Within HSE06 with spin–orbit coupling, holes in the valence band of orthorhombic CdZn3Se4 [Amm2, #38] is found to have a highest power factor over relaxation time (with a coefficient of at least 100 microvolt per K, 300 K) of 6.5 ×10¹⁰ W/(m K² s).
tetragonal Ba5Bi2O2 [P4/mmm, #123] was studied in r²SCAN+rVV10, where its highest phonon frequency equals 356 cm-1, its mean phonon frequency equals 112 cm-1, its Debye temperature of the mean phonon frequency equals 214 K, its widest phonon gap equals 22 cm-1, its zero point energy equals 20.7 meV/atom and its isochoric specific heat at 298 K equals 0.191 J/(g K).
The Se(3d) photoemission peak of hexagonal In4Se3S [P63mc, #186] (reference: 2H-NbSe2, in space group 194) was studied in DFT-r2SCAN, where its binding energy from the valence band top equals 53.74 eV, its binding energy shift equals 0.64 eV, its initial state part of the shift equals 0.10 eV and its screening part of the shift equals 0.54 eV.
rhombohedral LaOF [R-3m] was studied in DFT-r2SCAN, where its vibrational free energy (50 K) equals 47 meV/atom, its vibrational free energy (100 K) equals 45 meV/atom, its vibrational free energy (200 K) equals 33 meV/atom, its vibrational free energy (298 K) equals 11 meV/atom, its vibrational free energy (600 K) equals -94 meV/atom and its vibrational free energy (1000 K) equals -292 meV/atom.
Ba2Zn2Bi2O [P63/mmc] was studied in r²SCAN+rVV10, where its mean phonon frequency equals 133 cm-1, its Debye temperature of the mean phonon frequency equals 255 K, its widest phonon gap equals 160 cm-1, its zero point energy equals 24.7 meV/atom and its isochoric specific heat at 298 K equals 0.198 J/(g K).
HgCd2O3 [R-3m] was studied in HSE06 with spin–orbit coupling, where its undoped conductivity over relaxation time (a, 900 K) equals 0.0034 ×10¹⁸ per Ω m s and its undoped conductivity over relaxation time (c, 900 K) equals 0.0043 ×10¹⁸ per Ω m s.
CaAlAsO [P63mc] (at 600 K) was studied in DFT-r2SCAN, where its lattice thermal conductivity within one 100 nm grain (a) equals 3.9 W/(m K), its lattice thermal conductivity within one 100 nm grain (b) equals 3.9 W/(m K) and its lattice thermal conductivity within one 100 nm grain (c) equals 2.3 W/(m K).
CaFe2O4-type BaDy2O4 (at T = 300 K) was studied in DFT-r2SCAN, where its lattice thermal conductivity within one 100 nm grain (a) equals 2.8 W/(m K), its lattice thermal conductivity within one 100 nm grain (b) equals 6.7 W/(m K) and its lattice thermal conductivity within one 100 nm grain (c) equals 2.4 W/(m K).